Computed values

Compound, Symmetry, Theory, Result
RbInH2, "Cmcm, no. 63", r2SCAN, "hole effective mass along c 0.092 m_0; a-axis hole mass mh,a 13 m_0; mh* along b 28 m_0"
MgSb4Se7, P-3m1, r²SCAN+rVV10, B/G 1.68; longitudinal wave speed cL 3.47 km s⁻¹; shear wave velocity 2.00 km s⁻¹; Debye sound velocity vD 2.22 km s⁻¹; Debye temperature (ΘD) 222 K; minimal lattice thermal conductivity (k_min) 0.47 W/(m·K)
antimony selenobromide, "Pnma, no. 62", r²SCAN+rVV10, mean Bader effective charge QB of Sb 1.15 e; mean Bader effective charge QB of Se -0.61 e; mean Bader effective charge QB of Br -0.54 e
Ca2CePaP4, P2/m, r2SCAN, partial DOS of Ca 3d states at EF per eV and Ca atom 0.094; partial DOS of Ce 5d states at EF per eV and Ce atom 0.14; partial DOS of Ce 4f states at EF per eV and Ce atom 2.34; partial DOS of Pa 6d states at EF per eV and Pa atom 0.16; partial DOS of Pa 5f states at EF per eV and Pa atom 0.23; partial DOS of P 3p states at EF per eV and P atom 0.013
Li2PbPaCl8, "P-1, no. 2", r²SCAN+rVV10, shortest Li–Cl distance 2.32 Å; shortest Pa–Cl distance 2.62 Å; shortest Pb–Cl distance 2.83 Å
Li6V2OF11, P1, r²SCAN+U, μ_0M_s 0.18 T
CaPtAs2, "P2/m, no. 10", r2SCAN, small-sphere absorption in water over the 400–700 nm range 12 μm²/μm³; small-sphere absorption in water over the 700–1350 nm range 3.2 μm²/μm³
Ba2GdO4, "I4/mmm, no. 139", r2SCAN, C11 152 GPa; C12 39.6 GPa; C13 63.1 GPa; C33 167 GPa; C44 38.2 GPa; C66 37.4 GPa
Ca2NiNb2O8, "C2/c, no. 15", r²SCAN+U, E_f -2.86 eV atom⁻¹
NaGeVS3, P21/m, HSE06, calculated Eg (direct) 1.18 eV
Nb2WSi6, "C222, no. 21", r2SCAN, mean atomic volume 14.1 Å³ per atom
NaSb(SO4)2, "C2/m, no. 12", r2SCAN, Sb quadrupolar coupling constant CQ (absolute value) 32.0 MHz; Sb NQR frequency ν_NQR (highest line) 9.46 MHz; EFG Vzz (S) -3.08 ×10²¹ V/m²; S quadrupolar asymmetry parameter ηQ 0.14; S quadrupolar coupling constant CQ (absolute value) 5.16 MHz; S NQR frequency ν_NQR (highest line) 2.59 MHz
C6H14Ge3N2O6, "P21212, no. 18", r²SCAN+rVV10, EFG Vzz (N) -5.94 ×10²¹ V/m²; N quadrupolar asymmetry parameter ηQ 0.52; N quadrupolar coupling constant CQ (absolute value) 2.93 MHz; N NQR frequency ν_NQR (highest line) 2.58 MHz
C15H10BrNO2, Cc, r²SCAN+rVV10, number of electrons in occupied 2p states per C atom 2.7; centre of gravity of the occupied C 2p states with respect to the top of the valence band -5.18 eV; number of electrons in occupied 1s states per H atom 0.7; centre of gravity of the occupied H 1s states with respect to the top of the valence band -6.12 eV; number of electrons in occupied 2p states per O atom 4.3; centre of gravity of the occupied O 2p states with respect to the top of the valence band -4.86 eV
LaCoGa, "C2/m, no. 12", r2SCAN, DOS(EF) 0.59 per eV per atom
SrCu4Ga6, "P-6m2, no. 187", r2SCAN, mean atomic volume 16.2 Å³ per atom
ordered Ta0.5Nb0.5WB2, "Pmm2, no. 25", r2SCAN, average Bader volume per Ta atom 11.8 Å³; average Bader volume per Nb atom 11.8 Å³; average Bader volume per W atom 14.0 Å³; average Bader volume per B atom 8.7 Å³
Co(BrO4)2·6H2O, "P-3m1, no. 164", r²SCAN+rVV10 shifted to the HSE06 gap, long-wavelength refractive index 1.60; high-frequency dielectric constant 2.56; real refractive index (589 nm) 1.62; double refraction at long wavelengths 0.036; 589 nm birefringence 0.036; Abbe number Vd 59
Y2ScRhGa3Sn2, "Amm2, no. 38", r2SCAN, E_f -0.75 eV atom⁻¹
KAgPuS3, "P21/m, no. 11", r²SCAN+rVV10, energy above the ground-state hull 38 meV/atom; cohesive energy Ec 4.20 eV atom⁻¹; mass density 5.32 g/cm3; formation energy E_f calculated with spin–orbit coupling (SOC) -1.375 eV atom⁻¹
C8H9N3O2S2, "P-1, no. 2", r²SCAN+rVV10 shifted to the HSE06 gap, "refractive index n at 21° from [100] (λ = 589 nm) 1.61; refractive index n for 589 nm light polarised at 46° to the c axis 1.93; n (λ = 589 nm, E at 39° to b) 2.29"
SrPmAgTe3, "P21/m, no. 11", r²SCAN+rVV10, EFG Vzz (Ag) 1.90 ×10²¹ V/m²; Ag quadrupolar asymmetry parameter ηQ 0.20; EFG Vzz (Sr) -2.25 ×10²¹ V/m²; Sr quadrupolar asymmetry parameter ηQ 0.36; Sr quadrupolar coupling constant CQ (absolute value) 16.6 MHz; Sr NQR frequency ν_NQR (highest line) 2.74 MHz
Na3Li3MgCl8, R-3m, r2SCAN, EFG Vzz (Na) -0.34 ×10²¹ V/m²; Na quadrupolar asymmetry parameter ηQ 0.01; Na quadrupolar coupling constant CQ (absolute value) 0.864 MHz; Na NQR frequency ν_NQR (highest line) 0.432 MHz; EFG Vzz (Li) 0.012 ×10²¹ V/m²; Li quadrupolar asymmetry parameter ηQ 0.32
HfNbMo14, "Cmmm, no. 65", r2SCAN, mean atomic volume 16.0 Å³ per atom